Calculated properties

We ran DFT-r2SCAN on Tl2CdZnF6 [P4/mmm] (at 8 GPa) (remark: without LO-TO splitting) and found that its highest Γ-point phonon frequency is 593 1/cm.
When La4Se3SCl4 [Pm] (biaxially strained by +2.4% in the (001) plane, cell otherwise fixed) is calculated with DFT-r2SCAN (remark: without LO-TO splitting), the highest Γ-point phonon frequency is 231 1/cm.